Computed values

rev-vdW-DF2 gives H* on Rh(111) with 9.9 pre-adsorbed F* per nm² (surface cell area 1.01 nm²) (remark: this method missed its lab check on clean surfaces) a formation energy with H2(g) as the reference state of -0.33 eV and a change in adsorption energy relative to the clean surface (positive = weaker binding) of 0.19 eV.
RPBE//rev-vdW-DF2 gives Hf(HF)NF3(ads) on HfN(100) with Hf/N termination (remark: the same calculation in rev-vdW-DF2 missed its lab check) an energy of formation from Hf(s), HF(g), NH3(g) and H2(g) of -7.58 eV.
RPBE//rev-vdW-DF2 gives CH2CHCH on Al-terminated Ni2Al3(10-11) (remark: the same calculation in rev-vdW-DF2 missed its lab check) an energy of formation from CH4(g) and H2(g) of 2.99 eV.
RPBE//rev-vdW-DF2 predicts that SiH3SiH2 adsorbed on Ru(10-15) precovered with 1.8 acac per nm² (1.69 nm² cell, acac: acetylacetonate) (remark: the same calculation in rev-vdW-DF2 missed its lab check on clean surfaces; an adsorbate has partly split; an adsorbed state may be short-lived) has an energy of formation from SiH4(g) and H2(g) of -3.19 eV.